DFT results

crystal; symmetry; theory; remark; formation enthalpy [eV atom⁻¹]
InGaAlSb3; No. 156; DFT (PBE); doubtful: it includes the strain energy of another functional's geometry; -0.14
InGaAl2O6; Pm; SevenNet-0 (machine-learned potential); -; -2.30
Sr2Ti2Sb2OF2; No. 139; DFT (r2SCAN); -; -2.48
AgFe2Co3O8; No. 160; PBE+U; -; -1.28
Cd5S3SeTe; No. 44; DFT (PBEsol); -; -0.54
CdMnSe2; Pm; rSCAN; doubtful: it includes the strain energy of another functional's geometry; -0.83
LaFe2P2; No. 139; PET-OMat-S (machine-learned potential); -; -1.01
PbHgTe2; No. 123; MACE-MPA-0 (machine-learned potential); -; -0.21